Computed values

## rhombohedral Ta6Fe7 (10-11) (#166), film thickness 8.2 Å
PBEsol results
net magnetization: 0.7 μB/atom

## CeSF (P4/nmm), (001) surface, 13.8 Å film
HSE12s results
remark: doubtful: the cells may be in different spin or electronic states, so their differences needn't come from the stated change
net magnetization: 0.3 μB/atom

## tetragonal Ta2TiO6 (001) (#136), film thickness 13.3 Å
HSE06 results
net magnetization: 0.1 μB/atom

## tetragonal TiNb2Mn3 (#123)
mBEEF results
net magnetization: 0.0 μB/atom

## cubic Rh2NiGe (110) (#225), film thickness 4.2 Å
HISS results
remark: doubtful: the cells may be in different spin or electronic states, so their differences needn't come from the stated change
net magnetization: 0.6 μB/atom

## cubic TmSb (thulium monoantimonide) (#225)
WC results
net magnetization: 0.8 μB/atom

## EuHg3, (0001) film, thickness ~8 Å, Y replacing the outermost Eu atoms
PBEsol results
net magnetization: 0.6 μB/atom

## CoPt5 (P-62m), (10-10) surface, 16.4 Å film
r2SCAN results
net magnetization: 0.7 μB/atom

## orthorhombic FeTi2O5 (ferrous dititanate) (#63), (001)-oriented surface, film thickness 10.0 Å
r²SCAN+rVV10 results
net magnetization: 0.5 μB/atom

## triclinic Mn2CuAs2O8 (001) (#2), film thickness 18.5 Å
HSE06 results
net magnetization: 0.8 μB/atom

## Pd2Ni (Immm), (001) surface, 12.2 Å film
r2SCAN results
net magnetization: 0.6 μB/atom

## orthorhombic Mn2Pt6Ni (010) (#69), film thickness 11.3 Å
HSE06 results
remark: not the ground state
net magnetization: 1.2 μB/atom

## MnGe (P6/mmm)
r²SCAN+rVV10 results
net magnetization: 1.1 μB/atom
lab value: MnGe (B20, P213): saturation moment per atom 0.95 μB (in a saturating field, 5 K, approximate; field-induced technical saturation above about 13 T, helimagnet, magnetization curves)

## Fe4Ni5 (Immm)
PBEsol results
net magnetization: 1.5 μB/atom

## ScMnRh2 (Fm-3m), (110) surface, 8.7 Å film
PBEsol results
net magnetization: 1.1 μB/atom

## orthorhombic Mg2LaPrPt2In6 (#25)
PBEsol results
net magnetization: 0.2 μB/atom

## Sr2FeTaO6 (P21/c), (010) surface, 11.2 Å film
TASK results
remark: not the ground state
net magnetization: 0.5 μB/atom

## cubic TiCrIrZn (#216)
r2SCAN results
net magnetization: 0.8 μB/atom

## tetragonal Fe2Co2Pd (110) (#139), film thickness 7.9 Å
PBEsol results
net magnetization: 1.9 μB/atom

## ScHfCo2 (P4/mmm), (110) surface, 4.4 Å film
HISS results
net magnetization: 0.3 μB/atom

## hexagonal DyCd2 (11-20) (#191), film thickness 4.9 Å
BEEF-vdW results
net magnetization: 1.6 μB/atom

## monoclinic Mo3WReS9Te (#8)
HSEsol results
net magnetization: 0.1 μB/atom

## hexagonal Mn3Ge (#194)
r2SCAN results
net magnetization: 2.6 μB/atom
lab value: Mn3Ge (D0_22, I4/mmm): saturation moment per atom 0.23 μB (298 K, composition Mn3.4Ge)

## orthorhombic MgZn2NiO4 (#65)
LDA results
net magnetization: 0.2 μB/atom

## cubic CoPtZn2 (110) (#225), film thickness 10.4 Å
mBEEF results
net magnetization: 0.4 μB/atom

## rhombohedral Ni2Cu4Al (11-20) (#160), film thickness 5.1 Å
PBEsol results
net magnetization: 0.1 μB/atom

## orthorhombic K2AgVSe4 (100) (#70), film thickness 4.4 Å
PBEsol results
net magnetization: 0.2 μB/atom

## monoclinic Co6Ga2Al4ZnIn (#12)
PBEsol results
net magnetization: 0.1 μB/atom

## tetragonal Cs2ReFBr5 (#107)
HISS results
remark: not the ground state
net magnetization: 0.3 μB/atom

## tetragonal ScFeCo2C (#123)
PBEsol results
net magnetization: 0.2 μB/atom

## RhNi3, (100) film, ~8 Å slab cut parallel to the {0001} planes of the hexagonal parent structure
PBEsol results
net magnetization: 0.8 μB/atom

## monoclinic wolframite-type CuWO4 (P2/c), (001) surface, 7.5 Å film
AM05 results
remark: not the ground state; doubtful: the smearing may have much effect on the result
net magnetization: 0.0 μB/atom